First-principles data

When Al3As2Bi [Imm2, orthorhombic] is calculated with N12 (remark: without LO-TO splitting), the highest zone-center phonon frequency is 355 cm⁻¹. When Ge2SiC [P-4m2, tetragonal] (+2.25% uniaxial strain along [110]) is calculated with r2SCAN, the mean transverse strain is -0.516 %. When Nb3VO10 [Pm, monoclinic] is calculated with r²SCAN+D3(BJ) (remark: doubtful: the cell and its end members may not have kept one structure), the energy of mixing from V2O5 and Nb2O5 in the P21/m structure is 29.09 meV/atom. When Cs5AgCl4 [I4/mmm, tetragonal] (on the lattice of Cs5AgBr4) is calculated with PBEsol (remark: without LO-TO splitting), the highest zone-center phonon frequency is 122 cm⁻¹. We ran PBEsol on Rb3GaP2O8 [C2/m, monoclinic] (remark: without LO-TO splitting) and found that its highest zone-center phonon frequency is 1089 cm⁻¹. We ran WC on CuAsTe [P-3m1, trigonal] and found that its density of states within about 0.2 eV of the Fermi level is 0.341 states/eV per atom. When TaNbMo2P4 [Pmm2, orthorhombic] is calculated with PBEsol, the resistivity at 300 K is 15.3 μΩ cm. When CaPdO3 [P6_322, hexagonal] is calculated with PBEsol (remark: without LO-TO splitting), the highest zone-center phonon frequency is 609 cm⁻¹.